{"compound": "CsKPtP2", "space_group": "Cmcm", "method": "DFT (r2SCAN)", "electronic dielectric constant": 6.84, "lowest zone-center optical phonon frequency [cm-1]": 41, "maximum zone-center phonon frequency with LO-TO splitting [cm-1]": 508}
{"compound": "perovskite cesium calcium fluoride", "method": "DD-r²SCANH with spin-orbit coupling", "smallest vertical gap relative to the band gap Eg, both from DD-r2SCANH [eV]": 0.00}
{"compound": "Cu₅ScSe₄", "space_group": "I4̄", "method": "r²SCAN+rVV10", "K0 [GPa]": 70}
{"compound": "scandium oxyhydroxide (ScO(OH))", "space_group": "Cmc2₁", "method": "r²SCAN+rVV10", "E_f [eV per atom]": -2.85, "experimental value": "ScO(OH) (orthorhombic): formation enthalpy = -1093.3 kJ/mol, or -2.8328 eV/atom (298 K)"}
{"compound": "Cd2B2O5", "space_group": "Pc", "method": "r²SCANh", "calculated VBM–CBM gap [eV]": 3.73}
{"compound": "L12 Co₃Al", "method": "DFT (r2SCAN)", "density [g/cm³]": 7.34, "energy above the convex hull of competing phases [meV atom⁻¹]": 107, "atomization energy per atom [eV per atom]": 4.60, "electronic DOS g(EF) [per eV per atom]": 0.56}
{"compound": "La₄Cu₂S₃", "space_group": "P3̄m1", "method": "DFT (r2SCAN)", "average volume per atom [Å3/atom]": 24.2}
{"compound": "CsTiF₄", "space_group": "P4/mmm", "method": "hybrid DFT (HSE06)", "calculated VBM–CBM gap [eV]": 3.38}
{"compound": "Sr₂CrOsO₆", "space_group": "P4/mbm", "method": "r²SCAN+U", "density [g/cm³]": 7.17, "energy above the convex hull of competing phases [meV atom⁻¹]": 43, "electronic DOS g(EF) [per eV per atom]": 0.08}
{"compound": "HfIrSe₄", "space_group": "P2/m", "method": "DFT (r2SCAN)", "E_f [eV per atom]": -0.88}
{"compound": "CaP3", "space_group": "P-1", "method": "r²SCAN+rVV10", "E_f [eV per atom]": -0.77}
{"compound": "Ti6Ta4N5", "space_group": "Amm2", "method": "DFT (r2SCAN)", "density [g/cm³]": 9.51, "atomization energy per atom [eV per atom]": 6.85, "electronic DOS g(EF) [per eV per atom]": 0.52}
{"compound": "Cs₆TlTe₂", "space_group": "Immm", "method": "DFT (PBE)", "average volume per atom [Å3/atom]": 64.5}
{"compound": "KAuSb", "space_group": "Cmcm", "system": "metal: K, role: anode", "method": "DFT (r2SCAN)", "mean discharge potential against potassium with a lower cut-off of 0.05 V [V]": 0.40, "capacity for potassium uptake on discharge to 0.05 V [mAh/g]": 275, "volume expansion on discharge to 0.05 V vs. K metal [%]": 174}
{"compound": "Cs3AuSn4", "space_group": "Imm2", "method": "r²SCAN with spin-orbit coupling", "ΔE_valley (VBM, r2SCAN) [meV]": 29}
{"compound": "LaBiNi₂O₆", "space_group": "P2₁/m", "method": "r²SCAN+U", "largest site-resolved magnetic moment [μ_B]": 1.64, "net magnetization [T]": 0.00, "E(lowest non-FM order) − E(FM) [meV per magnetic atom]": -83}